| Formula | Space group | Case | Theory | Density [g/cm³] | Mean distance to the nearest neighbour [Å] | Mean distance from the P site to its 6 nearest neighbours [Å] | expt. |
|---|---|---|---|---|---|---|---|
| molybdenum monophosphide | P6<sub>3</sub>/mmc | pressure: 10 GPa | GGA-PBE | 7.574 | 2.430 | 2.430 | MoP (P-6m2) at ambient pressure: density = 7.34 g/cm³ |